When Tl₂ZrI₄Br₂ (C2/m, monoclinic) is calculated with r2SCAN+SOC, the r2SCAN gap with the coupling is 1.88 eV.
When RbHg₅Br₁₁ (C2/m, monoclinic) is calculated with r2SCAN+SOC, the r2SCAN gap with the coupling is 2.42 eV.
When BPSe₄ (I222, orthorhombic) is calculated with r2SCAN+SOC, the r2SCAN gap with the coupling is 1.17 eV.
We ran r2SCAN+SOC on ordered Cs₀.₅Rb₁.₅KAs (P3m1, trigonal) and found that its r2SCAN gap with the coupling is 0.35 eV.